Calculated properties

| Crystal | Space group | Case | Method | Remark | Result |
|---|---|---|---|---|---|
| Y2Fe2O5 | P42/m, tetragonal | - | PBEsol+SOC | - | DOS near EF (about ±0.4 eV) 0.381 states/eV per atom; largest single-site spin moment (m_max) 1.895 Bohr magnetons; largest single-atom μ_orb (magnitude) 0.075 Bohr magnetons |
| Cu2HgSiSeS2Te | Cm, monoclinic | +1% uniaxial strain along [001] | r2SCAN+D3(BJ)+SOC | doubtful | reciprocal of the direction-averaged inverse hole effective mass 0.816 m_0 |
| PtPd2Au | P4/mmm, tetragonal | +1% biaxial strain in the (001) plane | HSE06 hybrid DFT | doubtful | E_strained − E_unstrained 1.626 meV per atom |
| Ta3W2Mo3 | Imm2, orthorhombic | +0.5% biaxial strain in the (010) plane | r2SCAN meta-GGA | - | V/N 16.6 Å^3/atom |
| CuBi2O6 | C2 | - | DFT-LDA | - | DOS near EF (about ±0.2 eV) 0.538 states/eV per atom; largest single-site spin moment (m_max) 0.000 Bohr magnetons |
| Ba2Li6In | P-3m1, trigonal | +3% uniaxial strain along [0001] | HISS | - | computed energy band gap 0.00 eV |
| Lu3InC | Pm-3m, cubic | +1.6% biaxial strain in the (110) plane | WC | - | V/N 21.5 Å^3/atom |
| CrPt2In | P4/mmm, tetragonal | -1.2% biaxial strain in the (001) plane | r2SCANh | - | computed energy band gap 0.00 eV |
| CClN | Pmmn, orthorhombic | at 3 GPa | DFT-LDA | - | computed energy band gap 4.81 eV |
| PdAu3Sn6 | P3m1, trigonal | - | SevenNet-0 (machine-learned potential) | without LO-TO splitting | ω_max(Γ) 125 cm-1 |
| HgSb2SeSCl2 | Cm, monoclinic | - | HSE06 hybrid DFT | - | strong-absorption onset (α = 10 μm⁻¹) 1.792 eV; R at 589 nm 36.61 %; refractive index at a wavelength of 589 nm 3.776; optical extinction coefficient at a wavelength of 589 nm 1.008; refractive index at a wavelength of 193 nm 1.116; optical extinction coefficient at a wavelength of 193 nm 1.952 |
| CoNi4Cu2 | C2/m, monoclinic | - | PET-OMat-S (machine-learned potential) | - | Voigt–Reuss–Hill shear modulus 81.03 GPa; Hill Young's modulus EH 212.3 GPa; Hill-averaged Poisson ratio 0.310; longitudinal wave speed cL in a polycrystal 5.706 km s⁻¹; transverse acoustic velocity vT in polycrystalline form 2.993 km s⁻¹; Debye temperature (elastic) 447.6 K |
| C12H24N2Te2 | P-1 | - | evGW@r2SCAN | - | computed energy band gap 3.70 eV |
| Sc4Sb2AsP | P-3m1, trigonal | - | HSE06 hybrid DFT | - | computed energy band gap 0.00 eV |
| NbSn4S8Se2 | C2/m, monoclinic | - | rev-vdW-DF2 | - | DOS near EF (about ±0.4 eV) 0.219 states/eV per atom |
| TiNbBi | P4/nmm, tetragonal | - | DFT (PBEsol) | - | elastic stiffness constant C33 235.2 GPa; elastic stiffness constant C44 73.73 GPa; Hill-averaged Poisson ratio 0.270; longitudinal wave speed cL in a polycrystal 4.749 km s⁻¹; transverse acoustic velocity vT in polycrystalline form 2.667 km s⁻¹; Debye temperature (elastic) 329.7 K |